CAl₄Cl₆O in R3m by DFT (LDA) => calculated Eg 2.36 eV
Ag6HgGa in P4/mmm by r2SCAN+SOC => calculated Eg 0.00 eV
V₂FeCo in P4/mmm by BLYP+SOC => calculated Eg 0.00 eV
hafnium trisulfide (HfS₃) in P2₁/m, +3% strain along [100], no Poisson relaxation by DFT (LDA) => calculated Eg 0.89 eV [lab value: unstrained HfS3 (ZrSe3 type, P21/m): optical gap = 1.95 eV (diffuse reflectance spectroscopy)]